{"formula": "Sr₂Rh₃Sn", "sg": "R-3m, #166", "case": "Ca(Sr), 1 out of 8", "xc": "DFT-HSE06", "substitution energy [eV]": -0.3}
{"formula": "WMoS₂Te₂", "sg": "R3m, #160", "case": "Bi(S) (next to 3 Mo), 1 out of 8", "xc": "DFT-PBEsol", "remark": "doubtful: it includes the strain energy of another functional's geometry", "substitution energy [eV]": 2.3}